Simulation summary

Calculations on the ruthenium cobalt nickel silicide RuCo2Ni2Si10 (R3m, rhombohedral) (biaxially strained by +3.6% in the (0001) plane, cell otherwise fixed) with PET-OMat-S (machine-learned potential) yield an elastic strain energy of 32.17 meV per atom and a mean in-plane normal stress in the tension-positive convention of 9.930 GPa.
Calculations on the barium calcium tin oxide BaCaSn2O6 (Fm-3m, cubic) with GGA-PBE yield an E_f of -2.11 eV atom⁻¹.
With r²SCAN, we obtain for corundum-type Ta2Mg4O9 (P-3c1, trigonal) (biaxially strained by +3% in the (11-20) plane, cell otherwise fixed) a mean in-plane normal stress in the tension-positive convention of 10.04 GPa.
With SevenNet-0 (machine-learned potential), we obtain for ZrSi5N8 (Pm, monoclinic) a volume per atom of 11.8 A^3/atom.
Calculations on Ta3SbN4O4 (Cm, monoclinic) with r²SCAN yield an E_f of -1.72 eV atom⁻¹.
Calculations on Ge3HfO8 (Immm, orthorhombic) with GGA-PBEsol yield a hole effective mass (harmonic mean over directions) of 1.521 m_0.
With r²SCAN, we obtain for SnGe2SiO8 (Pmmn) a volume per atom of 9.6 A^3/atom.
Calculations on Cd2TiSiO6 (Fm-3m) with GGA-PBEsol yield an E_f of -2.09 eV atom⁻¹.
Calculations on an ultrathin sheet of tantalum telluride TaTe2 (strained +3% along both in-plane axes) with DFT-LDA (remark: without LO-TO splitting) yield a highest Γ-point phonon frequency of 197 cm^-1.
Calculations on the barium manganese rhenium antimonide Ba2MnReSb4 (I-4m2, tetragonal) (+1.5% strain along the [110] axis, no transverse cell relaxation) with GGA-PBE yield a computed band gap of 0.00 eV.
With EAM (force field), we obtain for the Fe-Co-Pt compound Fe6CoPt (P4/mmm, tetragonal) (biaxially strained by +3% in the (001) plane) a volume per atom of 11.7 A^3/atom.
Calculations on TaNbC2 (P-3m1) (on the lattice of TaMoC2) with GGA-PBEsol yield a mean nearest-neighbor separation of 2.220 Å and a ⟨d⟩ from the Nb site to its 6 NNs of 2.240 Å.
Calculations on Si5C7 (Amm2, orthorhombic) (P = 0.5 GPa) with DFT-LDA yield a DOS within ~0.4 eV of EF of 0.234 states/eV per atom.
With SevenNet-l3i5 (machine-learned potential), we obtain for ordered Sn0.75Si0.25O2 (C2, monoclinic) a bulk elastic modulus of 105 GPa.
Calculations on Ca2NF (P-3m1) with PBE+D3 yield a computed band gap of 1.66 eV.
With PET-MAD-S 1.6 (machine-learned potential), we obtain for Ge5Si9 (Cm, monoclinic) (+1.2% shear deformation between [001] and [010]) an elastic strain energy of 0.699 meV per atom and a stress in shear of 0.768 GPa.